First-principles data

Within RPBE, rhombohedral GeTe in R3m, no. 160 (polar rhombohedral structure, in biaxial tension in (10-10), equal strains in the plane, free along its normal) (remark: past the first instability in r2SCAN) is found to have a mean in-plane true stress σ∥ (biaxial ε = 18%) of 2.64 GPa.